First-principles data

| formula | symmetry | case | theory | E_f [eV] |
|---|---|---|---|---|
| Hf7TiC6N2 | Cm | neutral C-on-N antisite (site 2 of 2), 32-atom cell, from the pure elements | r2SCAN | 1.77 |